Computed values

With transition-state theory on r2SCAN+rVV10 with PBEsol's prefactor, we obtain for a single Co adatom on Cu(111) with Co in a quarter of its top layer (remark: not checked against measurements; the saddle is unconfirmed; the added element's arrangement is assumed) a Γ_hop per path in the easiest direction at 25 °C of 4.7e+09 s⁻¹, a Γ_hop per path in the easiest direction at 100 °C of 1.6e+10 s⁻¹ and a Γ_hop per path in the easiest direction at 250 °C of 6.5e+10 s⁻¹.
Calculations on a single zinc atom on the (0001) face of titanium with transition-state theory on PBEsol (remark: the same calculation in r2SCAN+rVV10 missed its lab check on barriers; the program warned about an electronic state) yield a Γ_hop per path in the easiest direction at 25 °C of 8.1e+10 s⁻¹.
With transition-state theory on PBEsol with r2SCAN+rVV10's prefactor, we obtain for a single Pb adatom on Si(111), with one Cl on each top Si atom (remark: the same calculation in r2SCAN+rVV10 missed its lab check on barriers) a Γ_hop per path in the easiest direction at 25 °C of 1.1e+08 s⁻¹, a Γ_hop per path in the easiest direction at 100 °C of 8e+08 s⁻¹, a Γ_hop per path in the easiest direction at 250 °C of 8.1e+09 s⁻¹ and a Γ_hop per path in the easiest direction at 400 °C of 2.9e+10 s⁻¹.
With transition-state theory on RPBE with r2SCAN+rVV10's prefactor, we obtain for a single Al adatom on Mo(211) (remark: the same calculation in r2SCAN+rVV10 missed its lab check on barriers) a Γ_hop per path in the easiest direction at 25 °C of 760000 s⁻¹, a Γ_hop per path in the easiest direction at 100 °C of 1.7e+07 s⁻¹, a Γ_hop per path in the easiest direction at 250 °C of 6.1e+08 s⁻¹ and a Γ_hop per path in the easiest direction at 400 °C of 4.4e+09 s⁻¹.
Calculations on an isolated Mn adatom on Al(111) under 1.5% biaxial tensile strain with transition-state theory on r2SCAN+rVV10 (remark: not checked against measurements; only a scale, as the barrier is under 3 kT) yield a Γ_hop per path in the easiest direction at 25 °C of 4.2e+11 s⁻¹, a Γ_hop per path in the easiest direction at 100 °C of 6e+11 s⁻¹, a Γ_hop per path in the easiest direction at 250 °C of 8.8e+11 s⁻¹ and a Γ_hop per path in the easiest direction at 400 °C of 1.1e+12 s⁻¹.
Calculations on a single Ga adatom on Ta(110) with transition-state theory on r2SCAN+rVV10 (remark: this method missed its lab check on barriers) yield a Γ_hop per path in the easiest direction at 25 °C of 530000 s⁻¹, a Γ_hop per path in the easiest direction at 100 °C of 1.3e+07 s⁻¹, a Γ_hop per path in the easiest direction at 250 °C of 4.6e+08 s⁻¹ and a Γ_hop per path in the easiest direction at 400 °C of 3.4e+09 s⁻¹.
Calculations on an isolated Ru adatom on Au(111) under 1.5% biaxial compressive strain with transition-state theory on RPBE with r2SCAN+rVV10's prefactor (remark: not checked against measurements; only a scale, as the barrier is under 3 kT) yield a Γ_hop per path in the easiest direction at 25 °C of 2.5e+11 s⁻¹, a Γ_hop per path in the easiest direction at 100 °C of 3.9e+11 s⁻¹, a Γ_hop per path in the easiest direction at 250 °C of 6.4e+11 s⁻¹ and a Γ_hop per path in the easiest direction at 400 °C of 8.5e+11 s⁻¹.
Calculations on a single Mg adatom on 4H-SiC(0001), with one H on each top Si atom with transition-state theory on PBEsol (remark: the same calculation in r2SCAN+rVV10 missed its lab check on barriers; a barrier under about 0.01 eV isn't resolved; the prefactor is assumed, and may be tenfold off; only a scale, as the barrier is under 3 kT) yield a Γ_hop per path in the easiest direction at 25 °C of 4.7e+12 s⁻¹, a Γ_hop per path in the easiest direction at 100 °C of 6.3e+12 s⁻¹, a Γ_hop per path in the easiest direction at 250 °C of 9.3e+12 s⁻¹ and a Γ_hop per path in the easiest direction at 400 °C of 1.2e+13 s⁻¹.
With transition-state theory on PBEsol with r2SCAN+rVV10's prefactor, we obtain for an isolated Ag adatom on Ir(111) under 3% biaxial tensile strain (remark: not checked against measurements; only a scale, as the barrier is under 3 kT) a Γ_hop per path in the easiest direction at 250 °C of 8e+10 s⁻¹ and a Γ_hop per path in the easiest direction at 400 °C of 1.5e+11 s⁻¹.
Calculations on a single Ga adatom on monolayer WS2 with transition-state theory on PBEsol with r2SCAN+rVV10's prefactor (remark: the same calculation in r2SCAN+rVV10 missed its lab check on barriers; only a scale, as the barrier is under 3 kT) yield a Γ_hop per path in the easiest direction at 400 °C of 1.3e+11 s⁻¹.
Calculations on a single Ga adatom on TiN(111), with a full layer of O in the places of the next N with transition-state theory on r2SCAN+rVV10 (remark: this method missed its lab check on barriers; an idealized termination; only a scale, as the barrier is under 3 kT) yield a Γ_hop per path in the easiest direction at 25 °C of 1.9e+11 s⁻¹, a Γ_hop per path in the easiest direction at 100 °C of 3e+11 s⁻¹, a Γ_hop per path in the easiest direction at 250 °C of 4.8e+11 s⁻¹ and a Γ_hop per path in the easiest direction at 400 °C of 6.2e+11 s⁻¹.
Calculations on an isolated Mn adatom on Rh(111) under 3% biaxial compressive strain with transition-state theory on PBEsol (remark: not checked against measurements; only a scale, as the barrier is under 3 kT) yield a Γ_hop per path in the easiest direction at 250 °C of 1.7e+11 s⁻¹ and a Γ_hop per path in the easiest direction at 400 °C of 3e+11 s⁻¹.